First-principles data

According to r2SCAN, IrNiCu2(110) (No. 99) (3.7 Å film) has an E_vac − E_F of 5.0 eV.
According to SCAN+rVV10, the (101) surface of RhPtCu4 (P4/mmm) (10.5 Å film) has an E_vac − E_F of 4.9 eV.
At the r2SCAN level, Ti3Bi(100) (No. 140) (10.7 Å film) shows an E_vac − E_F of 4.0 eV.
According to vdW-DF-C09, the (001) surface of pyrite PdN2 (Pa-3) (4.8 Å film) has an E_vac − E_F of 4.2 eV.
According to r2SCAN, the (001) surface of CoNiInSb (P21) (15.3 Å film) has an E_vac − E_F of 4.1 eV.
At the r2SCAN level, the (100) surface of VFePt2 (Pmmn) (6.4 Å film) (remark: doubtful) shows an E_vac − E_F of 4.9 eV.
At the r²SCAN+SOC level, the (10-10) surface of NbV2 (P63/mmc) (13.1 Å film) shows an E_vac − E_F of 4.0 eV.
At the HSE06 level, Hf4SbAs2P(11-20) (No. 187) (9.4 Å film) shows an E_vac − E_F of 4.0 eV.
According to HSE06, a (001) film of TiCo (about 8 Å thick, with Ir for the outermost Co) has an E_vac − E_F of 4.8 eV.
According to PBEsol, the (110) surface of Li2CdGe (Fm-3m) (4.5 Å film) (remark: doubtful) has an E_vac − E_F of 3.5 eV.
At the HSEsol level, PtAu(100) (No. 65) (9.7 Å film) shows an E_vac − E_F of 5.1 eV.
At the PBEsol level, the (100) surface of DyCuAs2 (P4/nmm) (3.9 Å film) shows an E_vac − E_F of 4.5 eV.
According to PBEsol, a (10-10) film of CdO (about 13 Å thick, with S for the outermost O) has an E_vac − E_F of 5.5 eV.
According to HSE03, the (100) surface of Hf2Co2Au (P4/mbm) (10.4 Å film) has an E_vac − E_F of 3.8 eV.
At the PBEsol level, Mn2Sn3O8(110) (No. 12) (10.5 Å film) shows an E_vac − E_F of 5.1 eV.
At the PBEsol level, CoPdSi4(11-20) (No. 166) (3.9 Å film) shows an E_vac − E_F of 4.7 eV.